First-principles data

RPBE gives CaCuBi (space group P63/mmc) (compare: mixture) a band gap in RPBE of 0.00 eV. RPBE predicts that Ca2 Se1 Y1 (space group P4/nmm) (compare: mixture) has a band gap in RPBE of 0.00 eV. Experiment gives Nb5 Si3 (I4/mcm) a band gap of 0 eV (metallic, no gap). RPBE predicts that Nb5 Si3 (space group I4/mcm) (compare: mixture) has a band gap in RPBE of 0.00 eV. RPBE gives Cd1 Fr4 Po4 Sr1 (space group I222) (compare: mixture) a band gap in RPBE of 1.11 eV. RPBE predicts that N4 Ti4 V1 (space group I4/m) (compare: mixture) has a band gap in RPBE of 0.00 eV. RPBE gives As2 Co2 Pr1 (space group I4/mmm) (compare: mixture) (remark: 4f levels left out) a band gap in RPBE of 0.00 eV.